Simulation summary

| crystal | system | functional | result |
|---|---|---|---|
| baddeleyite (ZrO₂) | Ca_Zr–N_O complex | r²SCAN | lowest energy found at a separation of 3.88 Å relative to the nearest-neighbor pair (charge state -3) -0.34 eV; lowest energy found at a separation of 4.05 Å relative to the nearest-neighbor pair (charge state -3) -0.32 eV; lowest energy found at a separation of 4.27 Å relative to the nearest-neighbor pair (charge state -3) -0.33 eV; lowest energy found at a separation of 4.4 Å relative to the nearest-neighbor pair (charge state -3) -0.37 eV; lowest energy found at a separation of 4.47 Å relative to the nearest-neighbor pair (charge state -3) -0.32 eV; lowest energy found at a separation of 4.52 Å relative to the nearest-neighbor pair (charge state -3) -0.20 eV |
| Ge-I | Ga_Ge–In_Ge complex | r²SCAN | lowest energy found at a separation of 4.01 Å relative to the nearest-neighbor pair (charge state -2) -0.34 eV; lowest energy found at a separation of 4.71 Å relative to the nearest-neighbor pair (charge state -2) -0.41 eV; lowest energy found at a separation of 5.68 Å relative to the nearest-neighbor pair (charge state -2) -0.42 eV |